With r²SCAN+SOC, we obtain for the (10-10) surface of Y2Pt4InAl in P-3m1 (7.7 Å film) (remark: doubtful) a DOS within ~0.2 eV of EF of 0.462 states/eV per atom.